{"compound": "barium pernitride", "space_group": "P3121, #152", "system": "wavelength: 633, thickness: 10", "method": "r²SCAN, from the optical spectrum", "Drude plasma frequency [eV]": 3.87}
{"compound": "LiHoIn2 intermetallic", "space_group": "Cmcm, #63", "method": "r2SCAN meta-GGA", "bulk resistivity at room temperature [μΩ cm]": 28.6}
{"compound": "strontium magnesium phosphide SrMg5P4", "space_group": "P-3m1, #164", "system": "carriers: electrons", "method": "a calculation of masses (PBEsol's bands fitted to HSE06's, without spin-orbit coupling)", "minimum same-k energy spacing from the lowest conduction band to the next near the conduction band minimum in HSE06 [eV]": 0.38, "HSE06 limited electron DOS mass [mₑ]": 1.21}
{"compound": "Dy4Rh3Pd2Bi4", "space_group": "P-43m", "method": "r2SCAN meta-GGA", "volume per atom [Å^3/atom]": 22.9}